Q: What does ωB97M-V//ωB97X-D3(BJ) give for the gas-phase dissociation of the weakly bound complex NHBr⁻ into NH and Br⁻ (remark: not checked against measurements)?
A: The dissociation energy at 0 K is 0.46 eV.

Task: estimate the r²SCAN on r²SCAN+rVV10 geometries result for an O atom (in C5H10O2; bonded to H and C; accepting an H bond from O) of reacted tBuCOOH (turned into C6H13O2 (with CH3 from the slab, on Si)) on SiO₂(101) (α-cristobalite, OSiMe3: 2.4 nm⁻², OH: 2.4 nm⁻²) (θ = 0.61 nm⁻²) (remark: one of several forms of this termination; other products may be lower).
Answer: Bader charge of O (ground state) -1.20 e, Bader charge of O (with the core hole, counting its charge) -0.77 e and adsorbate's gain of Bader electrons with the core hole (which overstates the charge transfer) 0.29

Q: What does one-shot HSE06 on r²SCAN+rVV10 orbitals and geometries give for a freestanding 6-cation-layer (001) slab cleaved from bulk C2/m β-Ga₂O₃ (clean slab, indexed to a 12.2 × 3.0 × 5.8 Å bulk cell) (remark: this method missed its lab check; the k-mesh can miss a band edge)?
A: The ionisation energy (from the bulk band edge, mean of both faces) is 10.52 eV.

Task: estimate the r²SCAN+rVV10 result for an Ir(110) substrate with a pseudomorphic Al coating (remark: this method missed its lab check on wetting).
Answer: energy per atom to add monolayer 1 from the unstrained bulk metal (negative if it wets) -2.33 eV, energy per atom to add monolayer 2 from the unstrained bulk metal -0.21 eV, energy per atom to add monolayer 3 from the unstrained bulk metal -0.27 eV, change in surface energy from the first monolayer, against the bulk metal -3.59 J/m², binding energy per atom of the first monolayer against free atoms (positive if bound) 6.07 eV and energy per atom to bury the first monolayer under the substrate's top layer 0.66 eV

Task: estimate the rev-vdW-DF2 result for an adatom of Au on free-standing puckered monolayer GeS (remark: such values missed their lab check).
Answer: transition level above valence band (+1/0) 0.51 eV, transition level below conduction band (+1/0) 1.15 eV and transition level relative to the vacuum level (+1/0) -4.65 eV

Task: estimate the GGA-PBEsol result for the Σ53 (950)[001] symmetric tilt grain boundary in bcc Ta (remark: not checked against measurements; may depend on the cell's size).
Answer: work of separation 4.05 J/m²

Task: estimate the LAK on r²SCAN geometries result for an In atom (bonded to 5 O at 2.08 to 2.24 Å) (the lower in coupling of 2 such) in amorphous In₂O₃ (melt-quench model no. 3, without defects) (remark: such values missed their lab check, which had only other elements; a learned potential made the glass).
Answer: quadrupole coupling C_Q of ¹¹⁵In 95 MHz

Q: What does r²SCAN-D4//ωB97X-D3(BJ) give for the gas-phase electron–TiF₄(CO) collision process yielding the TiF₃(CO)⁺ fragment ion, a neutral F atom and 2 free electrons (remark: not checked against measurements)?
A: The thermochemical threshold energy at 0 K is 13.69 eV.